Fe3Ni2 (C2/m); optB86b-vdW; density of states within about 0.2 eV of the Fermi level 1.164 states/eV per atom; spin polarisation near the Fermi level -37.84 %; largest spin moment on one atom 2.469 μB; vs lab value: Fe0.6Ni0.4 (alloy, Fm-3m): ordered moment = 2.44 μB (polycrystal, for Fe, 298 K, disordered, neutron scattering)
rhombohedral Ir1 Ni1 Pt1 Si3 (R3m); r2SCAN; density of states within about 0.2 eV of the Fermi level 0.465 states/eV per atom
orthorhombic Pd1 Pt1 Sn6 Sr2 (Amm2); r²SCAN+SOC; density of states within about 0.2 eV of the Fermi level 0.339 states/eV per atom
tetragonal Ag3 Pd1 Zr4 (P4/mmm); PBEsol; density of states within about 0.2 eV of the Fermi level 0.964 states/eV per atom
tetragonal Cr7 Mo1 (I4/mmm), +1% biaxial strain parallel to (001); HSE06; density of states within about 0.2 eV of the Fermi level 0.347 states/eV per atom; energy relative to the unstrained cell 4.734 meV/atom; mean in-plane stress, positive in tension 6.294 GPa
tetragonal ordered RuNiGe0.5Si0.5 (P4mm); optB88-vdW; density of states within about 0.2 eV of the Fermi level 1.143 states/eV per atom; spin polarisation near the Fermi level -23.02 %; largest spin moment on one atom 0.623 μB
trigonal Nb3 Se2 Te4 (P3m1); BEEF-vdW; density of states within about 0.2 eV of the Fermi level 1.114 states/eV per atom
cubic Al1 Cu2 Ru1 (F-43m); PBEsol; density of states within about 0.2 eV of the Fermi level 0.381 states/eV per atom; mean Fermi velocity 4.942 10⁵ m/s; shear modulus (Hill average) 59.72 GPa; Young's modulus (Hill average) 162.1 GPa; elastic constant C11 215.4 GPa; elastic constant C12 174.9 GPa
ScTaAl4 (F-43m); LAK; density of states within about 0.2 eV of the Fermi level 0.225 states/eV per atom
rhombohedral Mo2 Ta1 Ti2 (R-3m); r²SCAN+SOC; density of states within about 0.2 eV of the Fermi level 1.090 states/eV per atom
orthorhombic Ag2 Al2 Cu1 Ir1 (F222), using the Ru2IrCuAl2 cell parameters; r²SCAN+SOC; density of states within about 0.2 eV of the Fermi level 0.298 states/eV per atom
monoclinic Pt5 Ta1 (C2/m); vdW-DF3-opt1; density of states within about 0.2 eV of the Fermi level 0.664 states/eV per atom
trigonal Cr1 Ga2 S4 (P-3m1); LDA+U; density of states within about 0.2 eV of the Fermi level 0.465 states/eV per atom; spin polarisation near the Fermi level 79.02 %; largest spin moment on one atom 3.673 μB
MnP-type NiGe, uniaxially strained by -1.5% along [010]; r2SCAN; density of states within about 0.2 eV of the Fermi level 0.307 states/eV per atom; uniaxial stress, positive in tension -1.101 GPa
B2 InLa; HSE06; density of states within about 0.2 eV of the Fermi level 0.323 states/eV per atom; mean Fermi velocity 5.256 10⁵ m/s
cubic Hf1 Mg1 Ni4 (F-43m); HSE06; density of states within about 0.2 eV of the Fermi level 0.501 states/eV per atom
cubic Hg1 Sn1 (Pm-3m); r2SCAN; density of states within about 0.2 eV of the Fermi level 0.437 states/eV per atom; mean Fermi velocity 13.08 10⁵ m/s
tetragonal Co2 Sb1 Si1 Y1 (I4mm); r²SCAN+SOC; density of states within about 0.2 eV of the Fermi level 0.483 states/eV per atom; largest spin moment on one atom 0.816 μB; largest orbital moment on one atom, in size 0.033 μB
Sn3S2Se2Te2 (P3m1); rVV10; density of states within about 0.2 eV of the Fermi level 0.360 states/eV per atom
orthorhombic Al5 Ir1 (Pmmm), +2.4% biaxial strain parallel to (010); HSE06; density of states within about 0.2 eV of the Fermi level 0.314 states/eV per atom; energy relative to the unstrained cell 10.83 meV/atom; mean in-plane stress, positive in tension 4.902 GPa
trigonal Al2 Fe3 Sn1 (P-3m1); LDA; density of states within about 0.2 eV of the Fermi level 0.992 states/eV per atom; spin polarisation near the Fermi level -59.09 %; largest spin moment on one atom 0.512 μB
C38-type MnAlGe, under 20 GPa; HSE06; density of states within about 0.2 eV of the Fermi level 0.223 states/eV per atom; spin polarisation near the Fermi level 45.57 %; largest spin moment on one atom 2.872 μB; vs lab value: MnAlGe (Cu2Sb type, P4/nmm) at ambient pressure: ordered moment = 1.7 μB (for Mn, M(I) site)
PdCoO2 delafossite; LDA; density of states within about 0.2 eV of the Fermi level 0.197 states/eV per atom; mean Fermi velocity 4.411 10⁵ m/s
orthorhombic C1 Hf4 N3 (Cmmm), using the Ti4CN3 cell parameters; HSE06; density of states within about 0.2 eV of the Fermi level 0.182 states/eV per atom
orthorhombic ordered Ta3Mo0.5W1.5 (Amm2); SG4; density of states within about 0.2 eV of the Fermi level 0.829 states/eV per atom
tetragonal Sc1 Si1 Ti1 (P4/nmm); mBEEF; density of states within about 0.2 eV of the Fermi level 0.716 states/eV per atom
NbTiMo2 (Imm2); WC; density of states within about 0.2 eV of the Fermi level 0.882 states/eV per atom; mean Fermi velocity 4.168 10⁵ m/s
cubic Mg1 Ni1 Ru1 Zr1 (F-43m); LDA; density of states within about 0.2 eV of the Fermi level 0.362 states/eV per atom; mean Fermi velocity 3.539 10⁵ m/s
cubic Mn4 Ta1 Zr1 (F-43m); rev-vdW-DF2+SOC; density of states within about 0.2 eV of the Fermi level 1.321 states/eV per atom; largest spin moment on one atom 0.723 μB; largest orbital moment on one atom, in size 0.004 μB
tetragonal Cu2 Pd1 Sc2 (I4/mmm); BEEF-vdW; density of states within about 0.2 eV of the Fermi level 0.499 states/eV per atom
trigonal As1 Cu1 S1 (P-3m1), -2.4% (10-10) biaxial strain, out-of-plane dimension fixed; r²SCAN+SOC; density of states within about 0.2 eV of the Fermi level 0.247 states/eV per atom; energy relative to the unstrained cell 12.99 meV/atom; mean in-plane stress, positive in tension -4.842 GPa
hcp Ag (P63/mmc); PBEsol; density of states within about 0.2 eV of the Fermi level 0.281 states/eV per atom; mean Fermi velocity 13.36 10⁵ m/s